| formula | theory | remark | maximum energy along the proposed reaction path, relative to the adsorbed reactant [eV] |
|---|---|---|---|
| the reaction BHOC(CH3)(CHC(CH3)(O))* → BOC(CH3)(CHC(CH3)(O))* + H* on Ir(111) | RPBE//rev-vdW-DF2 | no saddle, as the path falls straight to the products | 0.37 |